Simulation summary

Compound & Space group & System & Method & Remark & Result \\
\hline
Ge & Fd$\bar{3}$m & under isotropic tensile stress & RPBE & - & mean stress σ$_m$ in hydrostatic tension at 0.8% mean normal strain 1.25 GPa; mean stress σ$_m$ in hydrostatic tension at 2% mean normal strain 2.78 GPa; mean stress σ$_m$ in hydrostatic tension at 4% mean normal strain 4.78 GPa; mean stress σ$_m$ in hydrostatic tension at 6% mean normal strain 6.18 GPa; mean stress σ$_m$ in hydrostatic tension at 8% mean normal strain 7.13 GPa; mean stress σ$_m$ in hydrostatic tension at 10% mean normal strain 7.73 GPa \\
hydroxylated monoclinic ZrO$_2$($\bar{1}$11) with 4.5 bridging OH nm⁻² & - & reaction Zr(NMe2)4 → Zr(NMe2)3* + NMe2* (Zr(NMe2)4 = tetrakis(dimethylamido)zirconium) at a full inhibitor layer of acetic acid (bound by AcOH + OH* → C2H3O2* + H2O; 4.5 per nm²), less one molecule per cell,, 1.33 nm² surface unit cell, gas-phase pressure of 10 Pa & transition-state theory on optB88-vdW//r2SCAN+rVV10 & not checked against measurements; from a constrained structure, not a true saddle; with estimated vibrations & log10 of the first-order rate constant for reaction of the adsorbed species, in s⁻¹, at 250 °C -1.2 \\
gas-phase dissociation GeMe3(NEt2) → GeMe3 + NEt2 & - & - & ωB97M-V//ωB97X-D3(BJ) & not checked against measurements & 0 K bond dissociation energy 3.18 eV \\
2H-MoSe$_2$ (P63/mmc) with a substitutional Re_Mo density of 5.0×10²⁰ cm⁻³ (3.12% of the Mo sublattice) & - & bulk layered compound, periodic impurities in the neutral charge state, lattice vectors from r2SCAN+rVV10 before doping, SOC off & LAK on r2SCAN+rVV10 geometries & the same calculation in HSE06 missed its lab check; the sampled k-points may miss some valleys & Drude effective mass of the pure host with as many conduction electrons on a homogeneous positive background 0.667 mₑ; Drude plasma frequency of the pristine host with the same electron concentration and a uniform compensating background 1.02 eV \\
AlHI$_2$(ads) on Al$_3$Ti(110) with Al termination & - & - & RPBE//rev-vdW-DF2 & the same calculation in rev-vdW-DF2 missed its lab check on binding energies & ΔG$_{ads}$ (harmonic approximation, 200 °C, 10 Pa) -0.15 eV; ΔG$_{ads}$ (harmonic approximation, 300 °C, 10 Pa) 0.13 eV; ΔG$_{ads}$ (harmonic approximation, 400 °C, 10 Pa) 0.40 eV \\
amorphous mixed oxide of indium, gallium and zinc in the atomic proportions 1:4:1 & - & O atom (neighbours Ga at 1.84 Å (which has 3 O), Ga at 1.85 Å (4 O), Zn at 1.98 Å (4 O); 3.17 Å from the defect) at an O vacancy (charge +1; the missing O was bonded to 2 Ga and 1 Zn; nearest metals Zn at 1.8 Å, Ga at 1.8 Å, Ga at 2.3 Å, Zn at 3.5 Å and In at 3.6 Å) & HSE06 on r2SCAN geometries & not checked against measurements; a learned potential made the glass; this form is never the stable one in HSE06 & contact hyperfine parameter for O-17 -43.3 MHz; principal ¹⁷O HFCC (smallest in magnitude) -28.0 MHz; ¹⁷O hyperfine tensor eigenvalue of second-largest magnitude -28.5 MHz; largest-magnitude principal value of the ¹⁷O hyperfine tensor -73.3 MHz \\
a shorted capacitor of tetragonal (P4mm) PbTiO3 (001) between SrO-ended SrRuO3(001) electrodes & - & 17 cation planes thick, ending in TiO2, at -3% biaxial strain, cubic perovskite SrRuO3 strained to fit the film, abrupt single-domain model, at the interface that the polarization points toward & r2SCAN+rVV10 & not checked against measurements & areal density of contacts between titanium in the film and strontium in the electrode 28.3 per nm²; shortest contact distance between film Ti and electrode Sr atoms 3.42 Å; mean interfacial bond length between film Ti and electrode Sr 3.42 Å \\
AlN(10$\bar{1}$0) with 1 ML NH$_2$ atop surface Al and 1 ML H atop surface N (one per site) & - & band of the scissor of NH2 bonded to Al (6 modes per cell) at the reacting site before the step N-H* + HfCl4 → N-HfCl3* + HCl, simulation cell of 0.9 nm² & r2SCAN+rVV10 & not checked against measurements & absolute IR intensity A per cell (E-field perpendicular to the surface) 110 km/mol \\
NbAl$_3$ & I4/mmm & Si on the Al site (SiAl), D0_22-ordered, aluminum site at Wyckoff 2b & r2SCAN + defect scattering theory & not checked against measurements; only the initial slope, as a whole at.% may add far less; may not be converged with the cell's size & Δρ$_0$,avg/c in the dilute limit 14.3 μΩ cm per at.%; Δρ$_0$,a/c in the dilute limit 15.1 μΩ cm per at.%; Δρ$_0$,c per at.% in the dilute limit 12.7 μΩ cm per at.% \\
amorphous Al$_2$O$_3$ surface bearing 7.2 OH groups per nm² & - & reaction OctPO3H2 → C8H18O3P* + H* (by O-H scission; OctPO3H2 = octylphosphonic acid), supercell area of 2.22 nm² & r2SCAN+rVV10 & one patch of a glass that a learned potential made; other bonds change too; the slab has a lower form & d$_{TS}$(H–O) of the bond formed in the reaction 1.20 Å; d$_{TS}$(O–Al) of the bond formed in the reaction 1.84 Å; O–H separation at the saddle point for the bond that breaks 1.28 Å; lower bound for the imaginary normal-mode frequency of the first-order saddle point 723 1/cm \\
amorphous In-Ga-Zn oxide (In:Ga:Zn = 1:2:1) & - & O atom (neighbours Ga at 1.84 Å (which has 4 O), Ga at 1.92 Å (4 O), Zn at 2.03 Å (4 O); 2.14 Å from the defect) at an O vacancy (charge 0; the missing O was bonded to 1 In, 2 Ga and 1 Zn; nearest metals Ga at 1.6 Å, In at 1.7 Å, Ga at 2.1 Å, Zn at 2.5 Å and Zn at 3.6 Å) & r2SCAN ΔSCF & not checked against measurements; a learned potential made the glass & O 1s core-level binding energy shift relative to the O average in the defect-free film -0.22 eV \\
amorphous mixed oxide of indium, gallium and zinc in the atomic proportions 3:1:2 & - & Zn atom (neighbours O at 1.85, 1.87 and 1.99 Å; nearest metal Zn at 3.10 Å; 1.89 Å from the defect) at an O vacancy (charge +2; the missing O was bonded to 3 In and 1 Zn; nearest metals Zn at 1.9 Å, In at 2.3 Å, In at 2.4 Å, In at 2.6 Å and In at 3.4 Å) & LAK on r2SCAN geometries & such values missed their lab check; a learned potential made the glass; includes a lasting rearrangement of the glass & zinc-67 quadrupolar coupling C_Q 50.0 MHz; EFG tensor asymmetry 0.65 \\